Task: estimate the r²SCAN+rVV10 result for the (001) surface of Cu2CrS4 (P-42m) (no spin).
Answer: surface formation energy 0.2 J/m^2